Crystal & Symmetry & Method & Formation energy from the elements [eV atom⁻¹] \\
\hline
SnSi11 & Cm & DFT (r2SCAN) & 0.15 \\